Computed values

MnBiO4 [I4_1/amd, no. 141], spiral order, spins rotating in 90° steps by LDA -> largest spin moment on one atom 1.568 μB, energy relative to the parallel start 2.994 meV per Mn atom
Sr2FeNbO6 [C2/m, no. 12], uniaxial ε_[010] = +2.4%, ε⊥ = 0 by r2SCAN+rVV10 (remark: not the ground state) -> largest spin moment on one atom 4.062 μB, energy relative to the unstrained cell 6.394 meV/atom, uniaxial stress, positive in tension 6.704 GPa
FePd2Cu [I4/mmm, no. 139], two-up, two-down spin sequence by HSE06 -> largest spin moment on one atom 3.620 μB, energy relative to the parallel start 60.61 meV per Fe atom
CdVF6 [Fm-3m, no. 225], magnetic moments reversed on every other (111) plane by r²SCAN -> largest spin moment on one atom 0.978 μB
Ca3V2O7 [I4/mmm, no. 139], in the Sr3V2O7 lattice by HSE06 -> largest spin moment on one atom 1.075 μB
ZrCo3 [Pm-3m, no. 221], in the ZrIr3 lattice by r²SCAN -> largest spin moment on one atom 1.327 μB
Cr2P2O7 [P2_1/c, no. 14] by r²SCAN -> largest spin moment on one atom 3.740 μB
ScNi2TaO6 [R3, no. 146] by AM05 -> largest spin moment on one atom 1.355 μB